DFT-PBEsol gives CdSn2Pb3Te6 [C2/m] (at p = 1 GPa) a cell volume per atom of 30.9 Å3/atom. MGGAC gives CuKC2 [P4/mmm] a computed min. direct gap of 2.065 eV. DFT-PBEsol gives B2Al3P5 [R3m] a directionally averaged hole effective mass (harmonic mean) of 0.347 mₑ. DFT (LDA) gives Ni2UGe2 [I4/mmm] (under biaxial strain of +2% in the (100) plane) a magnetization M of 0.00 μB/atom. DFT-HSE06 gives GeSe2 [I-42d] (+0.8% biaxial strain in the (001) plane) a cell volume per atom of 28.9 Å3/atom. DFT-r2SCAN predicts that AlMnNb [P63/mmc] (remark: doubtful) has a cell volume per atom of 15.7 Å3/atom. rVV10 predicts that C10H12As2O4 [P-1] has a cell volume per atom of 10.7 Å3/atom. PET-OMat-S (machine-learned potential) gives Nb2CoLaO7Br [P4/mmm] (under biaxial strain of +0.75% in the (001) plane) a cell volume per atom of 15.6 Å3/atom. DFT-r2SCAN gives Fe2NbSr3O9 [P-3m1] a density of states within about 0.4 eV of the Fermi energy of 0.182 states/eV per atom, a spin polarization near the Fermi level of 2.44 % and a largest atomic spin magnetic moment of 3.745 Bohr magnetons. DFT-r2SCAN gives CoRhMnGe [F-43m] (uniaxially strained by +1% along [111]) a density of states within about 0.2 eV of the Fermi energy of 0.270 states/eV per atom, an average band velocity magnitude at EF of 6.542 10⁵ m/s, a spin polarization near the Fermi level of 70.89 %, a largest atomic spin magnetic moment of 3.616 Bohr magnetons, an orbital moment of the most magnetic element of 0.017 Bohr magnetons and an E(ε) − E(0) of 1.069 meV/atom. B3LYP gives C6H11I3N2O [P21/c] (at 2 GPa) a computed band gap Eg of 3.22 eV. r2SCAN-L gives CuFeTi2 [P4/mmm] a cell volume per atom of 13.6 Å3/atom.